Crystal	Method	Remark	Calculated gap with tail states [eV]
Si-Mg-Al-O glass (cation ratio Si:Mg:Al = 44:36:20)	HSE06 hybrid DFT	a learned potential made the glass	5.32
Si-Al-La-O glass (cation ratio Si:Al:La = 49:31:20)	r2SCAN meta-GGA	a learned potential made the glass	4.33